Relaxed structures from a DFT study of SiH3SiH2 adsorbed on Ru(10-15) precovered with 8.9 O per nm²

They can include metastable forms and reference structures, such as a clean host or a free molecule. Learned potentials proposed many of the starting structures, and made any amorphous part.

A slab (H5O12Ru80Si2), relaxed in rev-vdW-DF2 with the first 40 atoms held:
99
Lattice="12.5651 0 0 -1.1695 10.7792 0 0 0 22.5" pbc="T T F"
Ru 6.883 0.747 6
Ru 6.591 3.442 6
Ru 6.299 6.136 6
Ru 6.006 8.831 6
Ru 0.308 0.034 6.134
Ru 0.016 2.728 6.134
Ru -0.276 5.423 6.134
Ru -0.569 8.118 6.134
Ru 4.544 1.856 6.804
Ru 4.252 4.551 6.804
Ru 3.96 7.246 6.804
Ru 3.667 9.941 6.804
Ru 10.535 1.143 6.937
Ru 10.242 3.838 6.937
Ru 9.95 6.533 6.937
Ru 9.657 9.227 6.937
Ru 2.498 0.271 7.607
Ru 2.205 2.966 7.607
Ru 1.913 5.661 7.607
Ru 1.621 8.355 7.607
Ru 8.196 2.252 7.741
Ru 7.903 4.947 7.741
Ru 7.611 7.642 7.741
Ru 7.318 10.337 7.741
Ru 0.159 1.381 8.411
Ru -0.134 4.075 8.411
Ru -0.426 6.77 8.411
Ru -0.718 9.465 8.411
Ru 6.149 0.667 8.544
Ru 5.857 3.362 8.544
Ru 5.564 6.057 8.544
Ru 5.272 8.752 8.544
Ru 10.385 2.49 9.214
Ru 10.092 5.185 9.214
Ru 9.8 7.88 9.214
Ru 9.508 10.574 9.214
Ru 3.81 1.777 9.348
Ru 3.518 4.471 9.348
Ru 3.225 7.166 9.348
Ru 2.933 9.861 9.348
Ru 8.355 0.909 10.003
Ru 8.06 3.599 9.988
Ru 7.771 6.295 9.999
Ru 7.46 8.988 9.991
Ru 1.769 0.176 10.107
Ru 1.472 2.889 10.093
Ru 1.18 5.593 10.114
Ru 0.857 8.289 10.072
Ru 5.96 2.008 10.807
Ru 5.67 4.698 10.804
Ru 5.368 7.407 10.811
Ru 5.088 10.084 10.807
Ru 11.108 9.386 10.933
Ru 11.969 1.298 10.961
Ru 11.696 3.99 10.998
Ru 11.406 6.696 10.976
Ru 3.948 0.446 11.576
Ru 3.667 3.121 11.587
Ru 3.386 5.793 11.58
Ru 3.102 8.511 11.62
Ru 9.668 2.412 11.808
Ru 9.366 5.103 11.803
Ru 9.084 7.783 11.816
Ru 8.795 10.506 11.813
Ru 1.647 1.488 12.34
Ru 1.372 4.236 12.372
Ru 1.051 6.886 12.417
Ru 0.765 9.63 12.354
Ru 7.466 0.811 12.492
Ru 7.222 3.508 12.496
Ru 6.877 6.194 12.49
Ru 6.618 8.895 12.503
O 9.242 1.012 13.197
O 9.064 3.71 13.226
O 8.651 6.374 13.2
O 8.443 9.094 13.212
Ru 11.019 10.778 13.226
Ru 11.96 2.621 13.287
Ru 11.651 5.336 13.297
Ru 11.299 7.984 13.292
O 2.025 8.405 13.291
Ru 5.321 1.947 13.359
Ru 5.027 4.623 13.36
Ru 4.768 7.309 13.368
Ru 4.47 10.052 13.368
H 2.266 1.205 13.895
O -0.348 9.498 14.071
Si 1.764 2.877 14.266
Si 1.347 5.579 14.322
O 11.328 1.124 14.409
O 10.705 6.674 14.415
O 5.321 0.592 14.716
O 4.947 3.262 14.713
O 4.698 5.95 14.717
O 4.574 8.675 14.698
H 0.218 2.834 14.853
H -0.164 5.094 14.878
H 2.483 2.882 15.57
H 2.018 5.814 15.633

A slab (H5O12Ru80Si2), relaxed in rev-vdW-DF2 with the first 40 atoms held:
99
Lattice="12.5651 0 0 -1.1695 10.7792 0 0 0 22.5" pbc="T T F"
Ru 6.883 0.747 6
Ru 6.591 3.442 6
Ru 6.299 6.136 6
Ru 6.006 8.831 6
Ru 0.308 0.034 6.134
Ru 0.016 2.728 6.134
Ru -0.276 5.423 6.134
Ru -0.569 8.118 6.134
Ru 4.544 1.856 6.804
Ru 4.252 4.551 6.804
Ru 3.96 7.246 6.804
Ru 3.667 9.941 6.804
Ru 10.535 1.143 6.937
Ru 10.242 3.838 6.937
Ru 9.95 6.533 6.937
Ru 9.657 9.227 6.937
Ru 2.498 0.271 7.607
Ru 2.205 2.966 7.607
Ru 1.913 5.661 7.607
Ru 1.621 8.355 7.607
Ru 8.196 2.252 7.741
Ru 7.903 4.947 7.741
Ru 7.611 7.642 7.741
Ru 7.318 10.337 7.741
Ru 0.159 1.381 8.411
Ru -0.134 4.075 8.411
Ru -0.426 6.77 8.411
Ru -0.718 9.465 8.411
Ru 6.149 0.667 8.544
Ru 5.857 3.362 8.544
Ru 5.564 6.057 8.544
Ru 5.272 8.752 8.544
Ru 10.385 2.49 9.214
Ru 10.092 5.185 9.214
Ru 9.8 7.88 9.214
Ru 9.508 10.574 9.214
Ru 3.81 1.777 9.348
Ru 3.518 4.471 9.348
Ru 3.225 7.166 9.348
Ru 2.933 9.861 9.348
Ru 8.354 0.891 9.981
Ru 8.062 3.617 10.006
Ru 7.781 6.286 10.014
Ru 7.467 8.97 9.997
Ru 1.731 0.21 10.114
Ru 1.453 2.88 10.114
Ru 0.877 8.265 10.114
Ru 1.181 5.592 10.151
Ru 5.954 2.012 10.794
Ru 5.677 4.705 10.807
Ru 5.385 7.403 10.823
Ru 5.076 10.083 10.81
Ru 11.974 1.313 10.945
Ru 11.672 4.022 10.918
Ru 11.425 6.706 10.92
Ru 11.146 9.366 10.954
Ru 4.001 0.441 11.649
Ru 3.699 3.166 11.645
Ru 3.374 5.821 11.604
Ru 3.131 8.515 11.633
Ru 9.545 2.339 11.745
Ru 8.766 10.504 11.721
Ru 9.102 7.804 11.81
Ru 9.394 5.045 11.86
Ru 7.578 0.882 12.449
Ru 1.269 4.27 12.351
Ru 1.107 6.922 12.401
Ru 0.72 9.685 12.413
Ru 1.572 1.566 12.507
Ru 7.306 3.408 12.483
Ru 6.942 6.185 12.49
Ru 6.648 8.926 12.495
Ru 11.703 2.75 13.194
Ru 11.659 5.37 13.198
O 8.728 6.383 13.22
Ru 11.367 8.062 13.216
O 8.455 9.17 13.199
Ru 10.979 10.681 13.172
O 2.918 0.341 13.348
O 2.551 3.156 13.312
O 2.027 8.442 13.3
Ru 5.373 1.954 13.371
Ru 5.117 4.636 13.386
Ru 4.832 7.312 13.383
Ru 4.557 10.06 13.393
O 8.558 2.23 13.578
O 10.262 4.18 13.622
O 0.079 6.745 14.12
O 5.466 0.6 14.737
Si 0.433 1.415 14.682
O 5.104 3.282 14.731
O 4.92 5.976 14.743
H 10.462 7.881 14.676
O 4.697 8.676 14.714
H 12.029 2.772 14.914
Si 10.706 9.475 15.21
H 9.357 9.568 15.849
H 1.255 1.484 15.924
H -0.829 9.352 16.285

A slab (H5O12Ru80Si2), relaxed in rev-vdW-DF2 with the first 40 atoms held:
99
Lattice="12.5651 0 0 -1.1695 10.7792 0 0 0 22.5" pbc="T T F"
Ru 6.883 0.747 6
Ru 6.591 3.442 6
Ru 6.299 6.136 6
Ru 6.006 8.831 6
Ru 0.308 0.034 6.134
Ru 0.016 2.728 6.134
Ru -0.276 5.423 6.134
Ru -0.569 8.118 6.134
Ru 4.544 1.856 6.804
Ru 4.252 4.551 6.804
Ru 3.96 7.246 6.804
Ru 3.667 9.941 6.804
Ru 10.535 1.143 6.937
Ru 10.242 3.838 6.937
Ru 9.95 6.533 6.937
Ru 9.657 9.227 6.937
Ru 2.498 0.271 7.607
Ru 2.205 2.966 7.607
Ru 1.913 5.661 7.607
Ru 1.621 8.355 7.607
Ru 8.196 2.252 7.741
Ru 7.903 4.947 7.741
Ru 7.611 7.642 7.741
Ru 7.318 10.337 7.741
Ru 0.159 1.381 8.411
Ru -0.134 4.075 8.411
Ru -0.426 6.77 8.411
Ru -0.718 9.465 8.411
Ru 6.149 0.667 8.544
Ru 5.857 3.362 8.544
Ru 5.564 6.057 8.544
Ru 5.272 8.752 8.544
Ru 10.385 2.49 9.214
Ru 10.092 5.185 9.214
Ru 9.8 7.88 9.214
Ru 9.508 10.574 9.214
Ru 3.81 1.777 9.348
Ru 3.518 4.471 9.348
Ru 3.225 7.166 9.348
Ru 2.933 9.861 9.348
Ru 8.343 0.91 10.001
Ru 8.056 3.597 9.994
Ru 7.765 6.304 10.005
Ru 7.458 8.984 10
Ru 1.782 0.167 10.121
Ru 1.48 2.89 10.106
Ru 1.181 5.583 10.132
Ru 0.865 8.286 10.086
Ru 5.97 2.014 10.837
Ru 5.673 4.694 10.795
Ru 5.372 7.402 10.833
Ru 5.09 10.087 10.822
Ru 11.972 1.303 10.93
Ru 11.1 9.39 10.919
Ru 11.7 4.01 10.981
Ru 11.413 6.7 10.977
Ru 3.96 0.446 11.582
Ru 3.677 3.12 11.569
Ru 3.381 5.789 11.58
Ru 3.095 8.515 11.624
Ru 9.652 2.416 11.783
Ru 9.373 5.113 11.796
Ru 9.082 7.791 11.824
Ru 8.787 10.51 11.803
Ru 1.626 1.49 12.337
Ru 1.359 4.2 12.436
Ru 1.044 6.868 12.437
Ru 0.712 9.646 12.417
Ru 7.51 0.825 12.508
Ru 6.626 8.884 12.507
Ru 7.254 3.492 12.573
Ru 6.891 6.2 12.55
Ru 11.034 10.732 13.127
O 9.349 1.03 13.232
Ru 11.934 2.568 13.171
O 9.17 3.709 13.219
O 8.722 6.4 13.195
O 8.454 9.107 13.225
Ru 11.645 5.345 13.306
Ru 11.311 7.991 13.285
O 1.995 8.419 13.271
Ru 5.262 1.927 13.365
Ru 4.825 4.599 13.416
Ru 4.712 7.31 13.372
Ru 4.481 10.055 13.376
H 2.26 1.266 13.916
O 6.706 4.789 13.988
O -0.387 9.536 14.161
Si 1.484 2.769 14.353
Si 1.304 5.556 14.368
O 10.78 6.724 14.48
O 4.51 3.135 14.646
O 5.28 0.569 14.722
O 4.268 5.986 14.668
O 4.532 8.686 14.7
H -0.145 2.312 14.817
H -0.24 4.993 14.87
H 1.995 2.787 15.749
H 1.857 5.753 15.735

A slab (H5O12Ru80Si2), relaxed in rev-vdW-DF2 with the first 40 atoms held:
99
Lattice="12.5651 0 0 -1.1695 10.7792 0 0 0 22.5" pbc="T T F"
Ru 6.883 0.747 6
Ru 6.591 3.442 6
Ru 6.299 6.136 6
Ru 6.006 8.831 6
Ru 0.308 0.034 6.134
Ru 0.016 2.728 6.134
Ru -0.276 5.423 6.134
Ru -0.569 8.118 6.134
Ru 4.544 1.856 6.804
Ru 4.252 4.551 6.804
Ru 3.96 7.246 6.804
Ru 3.667 9.941 6.804
Ru 10.535 1.143 6.937
Ru 10.242 3.838 6.937
Ru 9.95 6.533 6.937
Ru 9.657 9.227 6.937
Ru 2.498 0.271 7.607
Ru 2.205 2.966 7.607
Ru 1.913 5.661 7.607
Ru 1.621 8.355 7.607
Ru 8.196 2.252 7.741
Ru 7.903 4.947 7.741
Ru 7.611 7.642 7.741
Ru 7.318 10.337 7.741
Ru 0.159 1.381 8.411
Ru -0.134 4.075 8.411
Ru -0.426 6.77 8.411
Ru -0.718 9.465 8.411
Ru 6.149 0.667 8.544
Ru 5.857 3.362 8.544
Ru 5.564 6.057 8.544
Ru 5.272 8.752 8.544
Ru 10.385 2.49 9.214
Ru 10.092 5.185 9.214
Ru 9.8 7.88 9.214
Ru 9.508 10.574 9.214
Ru 3.81 1.777 9.348
Ru 3.518 4.471 9.348
Ru 3.225 7.166 9.348
Ru 2.933 9.861 9.348
Ru 8.354 0.915 10.008
Ru 8.056 3.602 9.991
Ru 7.776 6.292 10.005
Ru 7.469 8.987 9.989
Ru 1.741 0.182 10.107
Ru 1.477 2.898 10.118
Ru 1.191 5.566 10.123
Ru 0.864 8.287 10.097
Ru 5.953 2.013 10.82
Ru 5.674 4.709 10.807
Ru 5.374 7.401 10.82
Ru 5.073 10.099 10.825
Ru 11.991 1.331 10.95
Ru 11.688 3.977 10.892
Ru 11.397 6.675 10.911
Ru 11.111 9.388 10.948
Ru 3.986 0.451 11.64
Ru 3.652 3.155 11.596
Ru 3.363 5.793 11.596
Ru 3.126 8.502 11.648
Ru 9.693 2.421 11.816
Ru 9.422 5.123 11.825
Ru 9.092 7.812 11.809
Ru 8.789 10.488 11.791
Ru 1.609 1.543 12.341
Ru 1.038 6.96 12.294
Ru 1.339 4.228 12.366
Ru 7.498 0.823 12.5
Ru 7.224 3.52 12.49
Ru 6.931 6.203 12.499
Ru 6.642 8.901 12.494
Ru 0.689 9.565 12.451
O 9.309 1.006 13.203
Ru 11.98 2.677 13.205
O 9.041 3.717 13.221
Ru 11.731 5.445 13.221
O 8.738 6.408 13.23
O 8.463 9.105 13.226
Ru 11.057 10.774 13.167
O 2.831 0.34 13.302
Ru 11.379 7.996 13.267
O 2.025 8.327 13.339
Ru 5.368 1.99 13.379
Ru 5.044 4.642 13.37
Ru 4.803 7.305 13.383
Ru 4.53 10.036 13.392
O 0.457 4.119 14.129
O 5.481 0.615 14.714
H 11.053 2.708 14.651
O 5.068 3.296 14.735
O 4.799 5.964 14.736
O 11.511 6.65 14.657
O 4.631 8.674 14.721
Si 11.604 1.186 15.203
Si -0.953 9.504 15.159
H 10.274 0.828 15.777
H 0.406 9.655 15.76
H -0.04 1.572 16.316
H 10.637 9.254 16.272

A slab (H5O12Ru80Si2), relaxed in rev-vdW-DF2 with the first 40 atoms held:
99
Lattice="12.5651 0 0 -1.1695 10.7792 0 0 0 22.5" pbc="T T F"
Ru 6.883 0.747 6
Ru 6.591 3.442 6
Ru 6.299 6.136 6
Ru 6.006 8.831 6
Ru 0.308 0.034 6.134
Ru 0.016 2.728 6.134
Ru -0.276 5.423 6.134
Ru -0.569 8.118 6.134
Ru 4.544 1.856 6.804
Ru 4.252 4.551 6.804
Ru 3.96 7.246 6.804
Ru 3.667 9.941 6.804
Ru 10.535 1.143 6.937
Ru 10.242 3.838 6.937
Ru 9.95 6.533 6.937
Ru 9.657 9.227 6.937
Ru 2.498 0.271 7.607
Ru 2.205 2.966 7.607
Ru 1.913 5.661 7.607
Ru 1.621 8.355 7.607
Ru 8.196 2.252 7.741
Ru 7.903 4.947 7.741
Ru 7.611 7.642 7.741
Ru 7.318 10.337 7.741
Ru 0.159 1.381 8.411
Ru -0.134 4.075 8.411
Ru -0.426 6.77 8.411
Ru -0.718 9.465 8.411
Ru 6.149 0.667 8.544
Ru 5.857 3.362 8.544
Ru 5.564 6.057 8.544
Ru 5.272 8.752 8.544
Ru 10.385 2.49 9.214
Ru 10.092 5.185 9.214
Ru 9.8 7.88 9.214
Ru 9.508 10.574 9.214
Ru 3.81 1.777 9.348
Ru 3.518 4.471 9.348
Ru 3.225 7.166 9.348
Ru 2.933 9.861 9.348
Ru 8.366 0.899 10.025
Ru 8.053 3.611 9.991
Ru 7.763 6.29 10.002
Ru 7.446 8.98 9.986
Ru 1.775 0.178 10.112
Ru 1.479 2.889 10.104
Ru 1.183 5.589 10.121
Ru 0.859 8.293 10.075
Ru 5.976 2.007 10.795
Ru 5.679 4.678 10.831
Ru 5.372 7.415 10.822
Ru 5.104 10.087 10.816
Ru 11.117 9.399 10.944
Ru 11.931 1.277 10.969
Ru 11.711 4.006 10.993
Ru 11.406 6.696 10.98
Ru 3.948 0.463 11.6
Ru 3.666 3.109 11.597
Ru 3.388 5.791 11.588
Ru 3.09 8.507 11.635
Ru 9.654 2.384 11.71
Ru 8.76 10.537 11.728
Ru 9.369 5.116 11.799
Ru 9.081 7.776 11.815
Ru 1.603 1.482 12.351
Ru 1.368 4.228 12.386
Ru 1.049 6.887 12.423
Ru 0.786 9.634 12.351
Ru 7.578 0.786 12.506
Ru 7.279 3.507 12.55
Ru 6.886 6.18 12.494
Ru 6.624 8.928 12.508
Ru 11.878 2.629 13.241
O 9.196 3.665 13.182
O 8.641 6.375 13.228
O 8.456 9.181 13.175
Ru 12.084 0.033 13.272
Ru 11.652 5.35 13.302
Ru 11.292 7.984 13.287
O 2.012 8.396 13.313
Ru 5.198 1.926 13.394
Ru 4.979 4.62 13.364
Ru 4.781 7.318 13.371
Ru 4.424 10.038 13.357
H 2.213 1.246 13.926
O 7.132 2.054 13.935
O -0.396 9.553 14.011
O 10.906 1.139 14.144
Si 1.585 2.852 14.309
Si 1.367 5.578 14.327
O 10.696 6.688 14.419
O 4.929 0.479 14.648
O 4.557 3.272 14.645
O 4.69 5.966 14.716
O 4.577 8.67 14.7
H -0.02 2.82 14.847
H -0.144 5.146 14.894
H 2.055 5.831 15.624
H 2.158 2.839 15.682

A slab (H5O12Ru80Si2), relaxed in rev-vdW-DF2 with the first 40 atoms held:
99
Lattice="12.5651 0 0 -1.1695 10.7792 0 0 0 22.5" pbc="T T F"
Ru 6.883 0.747 6
Ru 6.591 3.442 6
Ru 6.299 6.136 6
Ru 6.006 8.831 6
Ru 0.308 0.034 6.134
Ru 0.016 2.728 6.134
Ru -0.276 5.423 6.134
Ru -0.569 8.118 6.134
Ru 4.544 1.856 6.804
Ru 4.252 4.551 6.804
Ru 3.96 7.246 6.804
Ru 3.667 9.941 6.804
Ru 10.535 1.143 6.937
Ru 10.242 3.838 6.937
Ru 9.95 6.533 6.937
Ru 9.657 9.227 6.937
Ru 2.498 0.271 7.607
Ru 2.205 2.966 7.607
Ru 1.913 5.661 7.607
Ru 1.621 8.355 7.607
Ru 8.196 2.252 7.741
Ru 7.903 4.947 7.741
Ru 7.611 7.642 7.741
Ru 7.318 10.337 7.741
Ru 0.159 1.381 8.411
Ru -0.134 4.075 8.411
Ru -0.426 6.77 8.411
Ru -0.718 9.465 8.411
Ru 6.149 0.667 8.544
Ru 5.857 3.362 8.544
Ru 5.564 6.057 8.544
Ru 5.272 8.752 8.544
Ru 10.385 2.49 9.214
Ru 10.092 5.185 9.214
Ru 9.8 7.88 9.214
Ru 9.508 10.574 9.214
Ru 3.81 1.777 9.348
Ru 3.518 4.471 9.348
Ru 3.225 7.166 9.348
Ru 2.933 9.861 9.348
Ru 8.34 0.907 10.024
Ru 8.06 3.633 10.02
Ru 7.749 6.317 10.012
Ru 7.452 9.021 10.026
Ru 1.769 0.172 10.123
Ru 1.485 2.886 10.114
Ru 1.186 5.575 10.137
Ru 0.876 8.292 10.091
Ru 5.978 2.022 10.816
Ru 5.672 4.723 10.79
Ru 5.404 7.418 10.845
Ru 5.097 10.082 10.805
Ru 11.971 1.262 10.918
Ru 11.702 3.958 10.944
Ru 11.4 6.691 10.926
Ru 11.146 9.361 10.935
Ru 3.946 0.438 11.606
Ru 3.666 3.118 11.594
Ru 3.383 5.771 11.611
Ru 9.343 5.173 11.739
Ru 9.011 7.794 11.713
Ru 3.09 8.496 11.655
Ru 9.511 2.468 11.773
Ru 8.8 10.585 11.871
Ru 1.616 1.469 12.358
Ru 1.352 4.189 12.432
Ru 0.994 6.839 12.43
Ru 0.797 9.597 12.382
Ru 7.598 0.962 12.55
Ru 7.326 3.492 12.525
Ru 6.971 6.252 12.51
Ru 6.673 8.891 12.56
Ru 11.78 2.526 13.166
Ru 11.552 5.273 13.155
Ru 11.178 7.885 13.216
O 8.546 9.047 13.19
Ru 11.033 10.681 13.186
O 1.978 8.319 13.31
Ru 5.151 1.923 13.362
Ru 4.87 4.595 13.424
Ru 4.683 7.311 13.372
Ru 4.379 10.044 13.434
O 9.914 6.365 13.529
O 10.636 0.835 13.642
O 8.582 2.373 13.615
H 2.202 1.264 13.944
O 6.793 4.88 13.892
O 6.263 10.307 13.932
O -0.391 9.375 14.035
Si 1.404 2.785 14.345
Si 1.091 5.545 14.372
O 4.418 3.179 14.626
O 4.228 5.953 14.642
O 4.85 0.558 14.658
O 4.215 8.596 14.69
H -0.219 2.564 14.822
H -0.538 5.163 14.835
H 1.913 2.784 15.744
H 1.604 5.762 15.752

A slab (O12Ru80), relaxed in rev-vdW-DF2 with the first 40 atoms held:
92
Lattice="12.5651 0 0 -1.1695 10.7792 0 0 0 22.5" pbc="T T F"
Ru 6.883 0.747 6
Ru 6.591 3.442 6
Ru 6.299 6.136 6
Ru 6.006 8.831 6
Ru 0.308 0.034 6.134
Ru 0.016 2.728 6.134
Ru -0.276 5.423 6.134
Ru -0.569 8.118 6.134
Ru 4.544 1.856 6.804
Ru 4.252 4.551 6.804
Ru 3.96 7.246 6.804
Ru 3.667 9.941 6.804
Ru 10.535 1.143 6.937
Ru 10.242 3.838 6.937
Ru 9.95 6.533 6.937
Ru 9.657 9.227 6.937
Ru 2.498 0.271 7.607
Ru 2.205 2.966 7.607
Ru 1.913 5.661 7.607
Ru 1.621 8.355 7.607
Ru 8.196 2.252 7.741
Ru 7.903 4.947 7.741
Ru 7.611 7.642 7.741
Ru 7.318 10.337 7.741
Ru 0.159 1.381 8.411
Ru -0.134 4.075 8.411
Ru -0.426 6.77 8.411
Ru -0.718 9.465 8.411
Ru 6.149 0.667 8.544
Ru 5.857 3.362 8.544
Ru 5.564 6.057 8.544
Ru 5.272 8.752 8.544
Ru 10.385 2.49 9.214
Ru 10.092 5.185 9.214
Ru 9.8 7.88 9.214
Ru 9.508 10.574 9.214
Ru 3.81 1.777 9.348
Ru 3.518 4.471 9.348
Ru 3.225 7.166 9.348
Ru 2.933 9.861 9.348
Ru 8.361 0.907 10.039
Ru 8.051 3.591 10.015
Ru 7.757 6.316 10.03
Ru 7.424 8.985 9.987
Ru 1.772 0.178 10.143
Ru 1.477 2.901 10.12
Ru 1.187 5.561 10.129
Ru 0.884 8.293 10.112
Ru 5.983 2.024 10.831
Ru 5.694 4.717 10.793
Ru 5.099 10.079 10.81
Ru 11.967 1.303 10.948
Ru 11.672 4 10.915
Ru 5.411 7.418 10.854
Ru 11.132 9.368 10.923
Ru 11.372 6.694 10.96
Ru 3.938 0.43 11.619
Ru 3.634 3.134 11.626
Ru 3.36 5.777 11.623
Ru 9.369 5.117 11.654
Ru 9.066 7.771 11.744
Ru 3.081 8.525 11.656
Ru 8.831 10.515 11.743
Ru 9.594 2.421 11.825
Ru 1.631 1.562 12.298
Ru 1.244 4.23 12.352
Ru 0.97 6.818 12.369
Ru 0.672 9.696 12.448
Ru 7.37 3.456 12.535
Ru 7.021 6.254 12.518
Ru 7.637 0.94 12.553
Ru 6.724 8.881 12.557
Ru 11.588 5.326 13.136
Ru 12.167 0.086 13.219
Ru 11.937 2.606 13.183
O 1.868 8.311 13.243
O 8.622 9.092 13.173
Ru 11.209 7.877 13.332
Ru 5.14 1.928 13.368
Ru 4.901 4.599 13.405
Ru 4.686 7.306 13.367
Ru 4.389 10.046 13.428
O 8.669 2.324 13.624
O 6.852 4.867 13.87
O 6.281 10.281 13.922
O -0.501 9.412 14.093
O 10.542 6.411 14.317
O 11.834 1.392 14.607
O 4.506 3.196 14.639
O 4.319 5.956 14.644
O 4.859 0.549 14.653
O 4.155 8.593 14.66
